- InLaBaS$_4$ [P2$_1$/m, #11]: r²SCAN+rVV10 hole effective mass along the b axis 0.30 m_e, effective mass of holes at 8° to the a-axis 3.9 m_e, m* of holes at 8° from the normal to (001) 4.9 m_e
- Ta$_2$MnO$_6$ [P$\bar{3}$1m, #162]: r²SCAN+U hole effective mass in the ab plane 2.9 m_e, m$_h$* (∥ c) 6.6 m_e